Compound & Space group & System & Method & Density of states within about 0.4 eV of the Fermi level [states/eV per atom] \\
\hline
Nb2GaC MAX phase & P63/mmc & Sn substituting for Ga, 1 in 8 & GGA-PBEsol & 0.411 \\